Calculated properties

ordered GeS0.2Se0.4Te0.4 (No. 1) (Cm atomic arrangement with 0% mixed pairs) was studied in SevenNet-l3i5 (machine-learned potential), where its cell volume per atom equals 25.8 Å³ per atom.
AlTiNbO6 (P42nm) (+1% uniaxial strain along [110]) was studied in MACE-MPA-0 (machine-learned potential), where its cell volume per atom equals 10.7 Å³ per atom.
Within CHGNet 0.3.0 (machine-learned potential), Ba2TiVS6 (P-3m1) (+1.5% biaxial strain in the (11-20) plane) is found to have a cell volume per atom of 23.2 Å³ per atom.
SnSiO4 (C2) was studied in DFT (PBE), where its cell volume per atom equals 18.3 Å³ per atom.
Within SevenNet-0 (machine-learned potential), CdAuP3 (C2/m) (-2% biaxial strain in the (010) plane) is found to have a cell volume per atom of 20.1 Å³ per atom.
ordered In0.25Ga0.5Al0.25Sb (No. 160) (-3% uniaxial deformation along [0001]) was studied in SevenNet-0 (machine-learned potential), where its cell volume per atom equals 31.4 Å³ per atom.
HgZnTe2 (P3m1) (+1.5% uniaxial strain along [0001]) was studied in DFT (PBE), where its cell volume per atom equals 33.7 Å³ per atom.
ordered Mg0.5Zn0.5O (No. 6) was studied in SevenNet-0 (machine-learned potential), where its cell volume per atom equals 12.9 Å³ per atom.